PBEsol on rescaled r2SCAN geometries gives H_i in Ti3SiC2 in P6_3/mmc (under 1 bar of H2, if no compound forms) (remark: not checked against measurements) a log10 of the equilibrium concentration of dissolved H in atoms per host atom at 100 °C of -6.0, a log10 of the equilibrium concentration of dissolved H in atoms per host atom at 400 °C of -4.8 and a log10 of the equilibrium concentration of dissolved H in atoms per host atom at 800 °C of -4.2.

r2SCAN+rVV10 on rescaled r2SCAN geometries gives H_i in TiTaN2 in I4_1/amd (under 1 bar of H2, if no compound forms) (remark: not checked against measurements; the real crystal is probably full of vacancies, unlike this ideal one) a log10 of the equilibrium concentration of dissolved H in atoms per host atom at 100 °C of -31.0, a log10 of the equilibrium concentration of dissolved H in atoms per host atom at 400 °C of -18.8 and a log10 of the equilibrium concentration of dissolved H in atoms per host atom at 800 °C of -13.2.